When Al31C16SbSe8S8 (space group P1) is calculated with HSE06 with spin-orbit coupling, the HSE06 lowest direct band gap minus fundamental band gap, both including spin–orbit coupling is 0.38 eV.